DFT results

[r2SCAN] Bi₂O₂Se (space group I4/mmm), -0.8% uniaxial strain along [100]: calculated band gap = 0.80 eV
[AM05] MnSb₂Sc (space group P3̄m1): calculated band gap = 0.00 eV
[r²SCANh] hexagonal La₂O₃, +1.8% shear strain between [11-20] and [1-100]: calculated band gap = 5.06 eV; vs lab value: unstrained La2O3 (P-3m1): band gap = 6.0 eV (indirect, approximate)
[r²SCAN+SOC] Ga₃La (space group I4/mmm), on the lattice of YGa3: calculated band gap = 0.00 eV
[PBEsol] Sr2Ta2O7 (space group Cmc21): calculated band gap = 2.88 eV; vs lab value: Sr2Ta2O7 (Cmcm): band gap = 4.6 eV (powder)
[vdW-DF3-opt2] MoNb₅Ru₄ (space group P4/mmm): calculated band gap = 0.00 eV
[HSE03] CuTe₈V₄ (space group F4̄3m): calculated band gap = 0.00 eV
[rMS-RPBEl] GaPt₂Sc (space group P4/mmm): calculated band gap = 0.00 eV
[LDA] C9H7N5 (space group P-1), at 4.5 GPa: calculated band gap = 3.40 eV
[LDA] ZrTlAl2 (space group P4/mmm): calculated band gap = 0.00 eV
[HSE12s] GeRa₂SiSr₂ (space group P4̄m2): calculated band gap = 0.32 eV
[HSE06] Mo₃Ti₄ (space group Cm): calculated band gap = 0.00 eV
[WC] CuAl2AsSe2 (space group I-4m2): calculated band gap = 0.78 eV
[HSE06@PBE] AgBiS₂ (space group R3̄m): calculated band gap = 1.08 eV; vs lab value: AgBiS2 (phase not stated): optical gap = 0.9 eV (reflectivity)
[r2SCAN] CuMg₄O₅ (space group I4/m): calculated band gap = 0.00 eV
[HSE06+D3] S₂Se₄Sn₂Zr (space group Cm), at 2 GPa: calculated band gap = 0.90 eV
[rMS-RPBEl] CoSi₂WZr (space group I4̄m2), +3% biaxial strain in the (001) plane: calculated band gap = 0.00 eV
[HSE06] Au₂F₆Ti (space group P3̄1m): calculated band gap = 2.13 eV
[PBEsol] Nb₁₁Ta (space group Immm), -0.5% biaxial strain in the (010) plane: calculated band gap = 0.00 eV
[HSE06] paramontroseite O₂V (space group Pnma), +1% uniaxial strain along [001] (remark: doubtful): calculated band gap = 0.82 eV; vs lab value: unstrained O2V (phase not stated): optical gap = 0.6 eV (threshold of d-d transitions, semiconducting phase, optical absorption)
[HSEsol] SrHg2InBi (space group C2/m): calculated band gap = 0.00 eV
[r²SCAN+D4] C₃H₃BrN₂O₃ (space group P2₁/m): calculated band gap = 3.32 eV
[WC] Cr₂N₄NbW (space group P3m1): calculated band gap = 0.00 eV
[PBEsol] BaPd₂Si₂ (space group P4/nmm): calculated band gap = 0.00 eV
[HSE06] cubic PdSe₂: calculated band gap = 0.00 eV; vs lab value: PdSe2 (Pbca): band gap = 0.4 eV (thermal gap)
[PBEsol] AuSr₂Zn (space group P2₁/m), +1.5% biaxial strain in the (001) plane: calculated band gap = 0.00 eV
[HSE06] AlGa₆PSb₆ (space group Imm2): calculated band gap = 0.92 eV
[r²SCAN+rVV10] RhRuZr₆ (space group I4/mmm), -3.6% biaxial strain in the (001) plane, other dimensions held: calculated band gap = 0.00 eV
[HSE06] HfSe₄Sr₂ (space group I4/mmm): calculated band gap = 0.88 eV
[PBEsol+SOC] AuNi₃ (space group P6₃/mmc), on the lattice of Ni3In: calculated band gap = 0.00 eV
[MGGAC] orthorhombic Br₃CsPb, -2.4% uniaxial strain along [010]: calculated band gap = 3.77 eV
[TPSSh] Cs4AuH3 (space group Pmmm): calculated band gap = 2.55 eV